NbW2MoSe8 [P-6m2], -3% biaxial strain in the (0001) plane
functional: PW91
remark: doubtful
near-Fermi-level density of states (DOS, window half-width ≈ 0.4 eV): 0.242 states/eV per atom

Ti4V3MoN4 [Pmm2], +1.5% biaxial strain in the (010) plane
functional: DFT (LDA)
near-Fermi-level density of states (DOS, window half-width ≈ 0.4 eV): 0.727 states/eV per atom

GaBi [P4/nmm]
functional: PBE+D3(BJ)
remark: doubtful
near-Fermi-level density of states (DOS, window half-width ≈ 0.4 eV): 0.353 states/eV per atom

RuMo3Si8 [Cmmm], on the lattice of RuCo3Si8
functional: DFT-PBEsol
near-Fermi-level density of states (DOS, window half-width ≈ 0.4 eV): 0.556 states/eV per atom

Fe3Co3S8 [R-3m], +1.5% biaxial strain in the (0001) plane
functional: DFT-PBE
near-Fermi-level density of states (DOS, window half-width ≈ 0.4 eV): 0.874 states/eV per atom
spin polarisation near the Fermi level: -25.34 %
maximum spin magnetic moment on a single atom: 1.550 μB
energy relative to the unstrained structure: 3.470 meV per atom
mean biaxial stress (tension positive): 2.512 GPa

LiVO2 [I41/amd]
functional: DFT (r2SCAN)
near-Fermi-level density of states (DOS, window half-width ≈ 0.4 eV): 0.384 states/eV per atom
maximum spin magnetic moment on a single atom: 1.707 μB

VNbC2 [P-6]
functional: r2SCAN+rVV10
near-Fermi-level density of states (DOS, window half-width ≈ 0.4 eV): 0.434 states/eV per atom

Fe2Co2PtNi [Amm2], +1% biaxial strain in the (001) plane
functional: DFT-PBE
near-Fermi-level density of states (DOS, window half-width ≈ 0.4 eV): 0.955 states/eV per atom
spin polarisation near the Fermi level: -59.76 %
maximum spin magnetic moment on a single atom: 2.794 μB
energy relative to the unstrained structure: 0.936 meV per atom
mean biaxial stress (tension positive): 1.332 GPa